Calculated properties

In3GaN3As [#6], -1.2% uniaxial deformation along [100]
functional: PET-MAD-S 1.6 (machine-learned potential)
energy relative to the unstrained structure: 1.265 meV atom⁻¹
tension-positive uniaxial stress: -2.033 GPa

wurtzite ZnSe [P63mc], +0.75% biaxial strain in the (0001) plane
functional: Stillinger-Weber (force field)
energy relative to the unstrained structure: 0.891 meV atom⁻¹
average in-plane stress (tensile positive): 0.847 GPa